Computed values

| formula | symmetry | system | method | result |
|---|---|---|---|---|
| Ga4Hf2Y | I4/mmm | - | r2SCAN meta-GGA | main component Vzz of the EFG tensor at Ga -6.77 ×10²¹ V/m²; Ga-site field-gradient asymmetry parameter 0.45; Ga NQCC (absolute value) 28.0 MHz; frequency of the uppermost Ga NQR line 14.5 MHz |
| SnGd3O | Pm-3m | - | r2SCAN meta-GGA | density ρ 8.90 g/cm3 |
| Al2Pt2La | I4/mmm | - | r2SCAN meta-GGA | σ_abs/V for a small spherical nanoparticle in water at λ = 400–700 nm 26 μm²/μm³; σ_abs/V for a small spherical nanoparticle in water at λ = 700–1350 nm 4.5 μm²/μm³ |
| Rh3YAs | I4mm | - | r2SCAN meta-GGA | ħω_p 3.43 eV; root-mean-square Fermi velocity 4.18 ×10⁵ m/s; electrical resistivity times electron MFP 18.2 ×10⁻¹⁶ Ω m²; minimum plasma frequency 3.41 eV; largest intraband plasma frequency 3.46 eV; ρλ product along the best axis 17.9 ×10⁻¹⁶ Ω m² |
| Ga3Ni5 | Cmmm | - | r2SCAN meta-GGA | reflectance at 450 nm 46 %; reflectance at 550 nm 58 %; reflectance at 633 nm 63 %; reflectance at 650 nm 65 % |
| GaSbO3 | Cc | - | r2SCAN meta-GGA | energy above the convex hull 67 meV/atom; E_coh 4.46 eV/atom; density ρ 5.37 g/cm3; formation enthalpy with spin-orbit coupling -1.673 eV/atom |
| NpCdKCl6 | P-31c | 237Np Mössbauer spectroscopy | r2SCAN meta-GGA | Np isomer shift δ (vs. NpAl2) 29 mm/s |
| MgMnAu2 | Fm-3m | - | r2SCAN meta-GGA | volume dependence of the magnetic moment, ∂ln m/∂ln V 0.29; bulk modulus −V(∂P/∂V) 106 GPa |